- a-InGaZnO₄ (low density, 4.75 g/cc), O atom (bonded to 2 In and 1 Ga; 2.67 Å from the defect) at interstitial H (charge -1; as H on metal; nearest metals In at 1.9 Å, In at 1.9 Å, Ga at 3.2 Å, Ga at 3.2 Å and Zn at 3.3 Å): r2SCAN meta-GGA (remark: such values missed their lab check; a learned potential made the glass; usually not the lowest form at this charge; includes a lasting rearrangement of the glass) C_Q(¹⁷O) 3.99 MHz, EFG asymmetry parameter η 0.41